First-principles data

| Compound | Symmetry | Functional | Result | lab value |
|---|---|---|---|---|
| mercuric sulfide | Pnma, No. 62 | r2SCAN+D4 | heat of formation -0.17 eV atom⁻¹ | HgS (phase not stated): formation enthalpy -58.2 kJ/mol (298 K) |
| Hf1 O1 Ti2 | Cmmm, No. 65 | r2SCAN | volume 14.5 A^3/atom | - |
| Bi2 S4 Sn1 | Pnma, No. 62 | r2SCAN with the gap of HSE06, with independent particles | film extinction coefficient at 365 nm 2.17; refractive index n of the film at 365 nm 4.22 | - |
| Ba1 Bi5 Na3 Ni1 | P4/nmm, No. 129 | r2SCAN+rVV10 | theoretical density 7.62 g cm⁻³; energy relative to competing phases 54 meV/atom; cohesive energy (E_coh) 2.74 eV atom⁻¹; electronic density of states at the Fermi level N(EF) 0.50 per eV per atom | - |